Q: What does PET-OMAD-S (machine-learned potential) give for TaSiGeC (R3m)?
A: The single-crystal elastic constant C11 is 163.2 GPa, the single-crystal elastic constant C12 is 96.91 GPa, the single-crystal elastic constant C13 is 139.2 GPa, the single-crystal elastic constant C33 is 212.4 GPa and the single-crystal elastic constant C44 is -53.61 GPa.